At the r²SCAN+rVV10 level, 4H-SiC(000-1) with one H on each top C atom, after adsorbing 3.1 HCl per nm² (0.98 nm^2 surface supercell) (remark: a rebuilt layer, which a real surface needn't reach; from a provisional projection; on the hexagonally stacked one of this polytype's two terraces) shows a mean ICOHP per Cl–Si bond, added Cl with 1 Si neighbours of -7.29 eV and a mean BO(Cl–Si) by ICOBI, added Cl bonded to 1 Si of 0.87.